Calculated properties

PET-OMat-S (machine-learned potential) predicts that AgNi3AuSn (R3m) has a heat of formation of 0.06 eV atom⁻¹.
HSE06 gives hexagonal ZnS ([0001]–[11-20] shear strain: +3%) a theoretical band gap of 3.42 eV. In experiments on unstrained ZnS (2H, P63mc), the band gap is 3.91 eV (2 K, gap at Gamma).
PBEsol gives CsKH<sub>4</sub>N<sub>2</sub> (Pm, No. 6) (remark: doubtful) a m<sub>h</sub>* (harmonic average over directions) of 1.812 m₀.
PET-OMat-S (machine-learned potential) gives CuMoO<sub>4</sub>-III (P-1, No. 2) (-4.5% biaxial (010) strain at constant perpendicular cell length) (remark: not the ground state; without LO-TO splitting) a highest Γ-point phonon frequency of 847 cm^-1.
HSE06+D3(BJ) predicts that RbTaOIBr3 (P1) (remark: doubtful) has an electron effective mass m* of 1.60 m₀.
r2SCAN predicts that GeMo<sub>2</sub>SiSb<sub>2</sub> (P-4m2, No. 115) has a c-axis resistivity–mean free path product of 30.27 10⁻¹⁶ Ω m².
r2SCAN predicts that Rb2KInBr4 (P2/m) (+1% uniaxial strain along [001]) has a lattice parameter along the a axis of 8.234 Å, a unit cell dimension b of 4.782 Å, a unit-cell parameter c of 8.402 Å, a ρ of 3.430 g/cm³, a mean NN distance of 3.362 Å and a minimum distance from In to its nearest neighbors of 3.351 Å.
r2SCAN+D3(BJ)-ATM gives Y4N2Br3Cl3 (Cm) a m<sub>h</sub>* (harmonic average over directions) of 2.654 m₀ and an E<sub>mix</sub> (ref. Y<sub>2</sub>NCl<sub>3</sub> and Y<sub>2</sub>NBr<sub>3</sub>, both C2/m) of 0.810 meV per atom.
vdW-DF-cx gives MgGa<sub>2</sub>Se<sub>2</sub>Te<sub>2</sub> (C2, No. 5) (remark: doubtful: it includes the strain energy of another functional's geometry) a heat of formation of -0.59 eV atom⁻¹.
PET-OMat-S (machine-learned potential) gives RbKCaSnO<sub>4</sub> (P2/m, No. 10) ((001) biaxial strain, ε = -1.5%) a cell volume per atom of 15.6 A^3/atom.
PBEsol predicts that Pt<sub>3</sub>Pd<sub>2</sub> (P-3m1, No. 164) (remark: without LO-TO splitting) has a highest Γ-point phonon frequency of 212 cm^-1.
HSE06 gives SnSiO<sub>4</sub> (I-4, No. 82) (under uniaxial strain of -2.4% in the [100] direction) a theoretical band gap of 5.23 eV.
GLLB-SC gives FeAs<sub>2</sub> (Pnnm, No. 58) (under 2 GPa pressure) a theoretical direct band gap of 0.966 eV.
PET-MAD-S 1.6 (machine-learned potential) gives SrMgAg<sub>2</sub>In<sub>2</sub> (P-3m1, No. 164) ([1-100]–[0001] shear strain: +3%) an E(ε) − E(0) of 0.898 meV per atom and a τ of 0.381 GPa.
LAK gives CsRbPb<sub>2</sub>STe<sub>2</sub> (Cm, No. 8) a theoretical band gap of 1.21 eV.
SevenNet-0 (machine-learned potential) gives NaTaF<sub>6</sub> (P4<sub>2</sub>/mcm, No. 132) a heat of formation of -3.18 eV atom⁻¹.
HISS predicts that LiZn<sub>2</sub>ScSe<sub>4</sub> (I-42m, No. 121) has a C<sub>33</sub> of 70.75 GPa, a C<sub>44</sub> of 20.69 GPa, a Voigt-Reuss-Hill Poisson ratio ν<sub>VRH</sub> of 0.343, an isotropic aggregate V<sub>P</sub> of 4.149 km/s, a transverse sound velocity v<sub>t</sub> of the polycrystalline aggregate of 2.028 km/s and an elastic Debye temperature θ<sub>D</sub> of 234.2 K.
vdW-DF3-opt2 gives B19 MoPt ([010]–[001] shear strain: +3.6%) a density of states N(E) averaged over approximately E<sub>F</sub> ± 0.2 eV of 0.746 states/eV per atom, a mean magnitude of the group velocity on the Fermi surface of 3.707 10⁵ m/s, an E(ε) − E(0) of 8.127 meV per atom and a τ of 4.733 GPa.
LDA predicts that GaAl4P4As (R3m) has a m<sub>h</sub>* (harmonic average over directions) of 0.324 m₀.
r2SCAN gives WO3 (P-421m) (+0.75% biaxial strain in the (001) plane) (remark: without LO-TO splitting) a highest Γ-point phonon frequency of 1050 cm^-1.
HSE06 gives tetragonal Sr2CdMoO6 (I4/m) a heat of formation of -2.27 eV atom⁻¹.
HSE06 gives Zn<sub>5</sub>Hg<sub>2</sub>S<sub>6</sub>Se (Imm2, No. 44) a heat of formation of -0.74 eV atom⁻¹.
HISS predicts that Al<sub>8</sub>P<sub>7</sub>As (F-43m, No. 216) has a theoretical direct band gap of 2.436 eV.
PBEsol predicts that PtRh5 (P-62m) (remark: without LO-TO splitting) has a highest Γ-point phonon frequency of 242 cm^-1.